First-principles data

compound & space group & theory & lowest q = 0 optical phonon frequency ν_opt (minus sign if imaginary) [1/cm] \\
\hline
MoNiSi & F-43m & r2SCAN & 254.4 \\